Calculated properties

compound  symmetry  system  method  remark  result
CaGa4O7  C2/c  -  DFT-HSE06  -  computed minimum direct energy gap 4.48 eV
orthorhombic Ta3AlC (tantalum aluminum carbide)  Cmcm, No. 63  -  DFT-r2SCAN  -  volumetric mass density 13.09 g/cm^3; energy above the convex hull of competing phases 35 meV atom⁻¹; cohesive energy per atom 7.49 eV per atom; density of states at the Fermi energy 0.34 per eV per atom
monoclinic Zn15PtO16 (zinc platinum oxide)  Cm, No. 8  (0 0 1)-oriented surface  DFT-r2SCAN  -  surface energy σ 0.97 J/m2
monoclinic Sc6CN2  C2/m, No. 12  -  DFT-r2SCAN  86% if the elements aren't told apart  relative area of the most exposed facet family in the Wulff construction 57 %